Calculations on carbon diselenide (Pa-3, no. 205) (at 1 GPa) with HSEsol (remark: doubtful: it includes the strain energy of another functional's geometry) yield an enthalpy difference with respect to the R-3c structure of -3.780 meV atom⁻¹.